{"compound": "Ba2TiPbO6", "space_group": "Fm-3m", "method": "LDA", "volume per atom [A^3/atom]": 13.8}
{"compound": "BaBiFeO6Sr", "space_group": "F-43m, no. 216", "system": "-0.5% uniaxial strain parallel to [110]", "method": "PET-OMat-S (machine-learned potential)", "remark": "not the ground state", "volume per atom [A^3/atom]": 14.3}
{"compound": "BaGe2O6Pb", "space_group": "P4/mmm, no. 123", "method": "MACE-MPA-0 (machine-learned potential)", "volume per atom [A^3/atom]": 12.3}
{"compound": "CoIn2Ni", "space_group": "P4/mmm, no. 123", "system": "+2% biaxial strain parallel to (100)", "method": "PET-OMat-S (machine-learned potential)", "volume per atom [A^3/atom]": 15.7}